First-principles data

Q: What does rev-vdW-DF2 give for an ordered monolayer of the amine C4H11N (R-NH2 → RNH2*, R = butyl) on Pt(111) (clean surface) (5 molecules/nm², 1 per cell)?
A: The number of gauche bonds in the tails is 0 per cell, the mean number of bonds to the surface is 1 per molecule and the bond length from the molecule's N to the surface's Pt is 2.16 Å.

Q: What does r²SCAN+rVV10 give for a shorted PbZr$_{0.5}$Ti$_{0.5}$O$_{3}$-based FeCAP (P4mm phase, (001) orientation) with Au(001) electrodes (17 cation planes thick, ending in PbO, ordered alloy, fcc Au strained to fit the film, abrupt single-domain model, planes counted from the interface that the polarization points away from) (remark: not checked against measurements)?
A: The out-of-plane polar cation-anion offset in cation plane 7 is 0.41 Å, the out-of-plane polar cation-anion offset in cation plane 8 is 0.31 Å, the out-of-plane polar cation-anion offset in cation plane 9 is 0.41 Å, the out-of-plane polar cation-anion offset in cation plane 10 is 0.31 Å, the out-of-plane polar cation-anion offset in cation plane 11 is 0.41 Å and the out-of-plane polar cation-anion offset in cation plane 12 is 0.31 Å.

Task: estimate the rev-vdW-DF2 result for a single C adatom on uncoated ZrN(100) (remark: not checked against measurements; the program warned about an electronic state).
Answer: adsorption energy from the free atom (negative if bound) -6.233 eV

Task: estimate the r²SCAN+rVV10 result for a W vacancy near the interface of amorphous HfO2 on monolayer WS2 (3.1 Å into the monolayer WS2 from interface 2, at a site bonded to 6 S, Fermi level at the VBM of monolayer WS2, against bcc W) (remark: one site in one model; includes a wider rearrangement of the stack; not converged with the cell's size; not checked against measurements).
Answer: formation energy (charge +3) 6.00 eV

Task: estimate the r²SCAN molecular dynamics result for the recoil ejection of HCl from the surface of hydroxylated monoclinic HfO2(001), with 7.6 bridging OH per nm², then modified (added HCl: 7.6 per nm²) (one trajectory at 0 K in a 1.06 nm² cell, HCl (no covalent bonds to the surface, Cl highest) recoiling as a whole along the outward normal with 0.3624 eV).
Answer: kinetic energy of the HCl along the normal (at 38.8 fs) 0.28 eV, kinetic energy of the HCl along the normal (at 83.8 fs) 0.19 eV and kinetic energy of the HCl along the normal (at 139.3 fs) 0.12 eV

Q: What does HISS give for interstitial hydrogen near the interface of SiO$_{2}$ on (001) Si under a biaxial compression of 1.5% (host a-SiO$_{2}$, depth from interface 1: 1.4 Å, bonded neighbors: 1 Si at q = +1, 1 O at q = -1) (remark: one site in one model; shallow levels aren't counted)?
A: The stable charge across the gap of Si is 1 e.

Q: What does optB88-vdW//rev-vdW-DF2 give for SiHCl$_{3}$* → SiCl$_{3}$* + H* on I-precovered, Si-terminated tetragonal MoSi$_{2}$(112) (5.6 I/nm²) (supercell area of 1.24 nm²) (remark: the same calculation in rev-vdW-DF2 missed its lab check on clean surfaces' barriers; the surface itself rearranges; the barrier may be too high, as the path starts above the reactants' lowest state; the layer rearranges into a higher form than its reference, and a lower one may exist; the search may have missed a lower arrangement of the layer)?
A: The activation barrier from the adsorbed reactant is 2.25 eV.

Task: estimate the PBE0-D3(BJ) on r²SCAN+rVV10 geometries result for the reaction S-S + HCl → S-Cl + H-S of one molecule with one S-S bond in amorphous GeS2 (at one 2.06 Å bond picked for a low transition state, with the attacked S bonded to 1 S and 1 Ge, and the leaving S to 2 S at an angle of 107° to the bond) (remark: barely checked against measurements; a learned potential made the glass; probably about 0.2 eV too low, to judge by coupled cluster on molecules; the highest of 3 saddles; a higher saddle may lie on the way).
Answer: transition-state energy (relative to the free gas and the empty glass) 1.23 eV and activation barrier (from the molecule's lowest state beside the bond) 1.41 eV